Within HISS, the (110) surface of ZnPo [F-43m, No. 216] (6.7 Å thick layer) is found to have a calculated lowest direct band-gap energy E<sub>dir</sub> of 1.985 eV.
A slab model of the (10-10) surface of SnSc<sub>2</sub>MgO<sub>6</sub> (thickness ≈ 9 Å, indices referred to the ordered cell, In substituted for the outermost Sc) was studied in SOGGA, where its calculated lowest direct band-gap energy E<sub>dir</sub> equals 1.030 eV.
Within HISS, the (010) surface of PbSnSSe [Cm] (10.6 Å film) is found to have a calculated lowest direct band-gap energy E<sub>dir</sub> of 1.648 eV.
Na2ScO6I (11-20) [R-3, #148] (5.5 Å film) was studied in HISS, where its calculated lowest direct band-gap energy E<sub>dir</sub> equals 3.708 eV.
Within HSE06, the (010) surface of Ga<sub>5</sub>PAs<sub>3</sub>Sb [Imm2, No. 44] (6.1 Å thick layer) is found to have a calculated lowest direct band-gap energy E<sub>dir</sub> of 1.070 eV.
Sn<sub>2</sub>CaS<sub>5</sub> [Pmmn, No. 59] was studied in HISS, where its calculated lowest direct band-gap energy E<sub>dir</sub> equals 2.712 eV and its harmonic average of the effective mass of holes over crystal directions equals 0.854 mₑ.
A slab model of the (11-20) surface of NiBaF<sub>6</sub> (thickness ≈ 11 Å) was studied in optB88-vdW, where its calculated lowest direct band-gap energy E<sub>dir</sub> equals 1.137 eV.
Within HSE06+D3, a two-dimensional structure of PtSSe [Pm, No. 6] (2-layer slab) is found to have a calculated lowest direct band-gap energy E<sub>dir</sub> of 1.686 eV.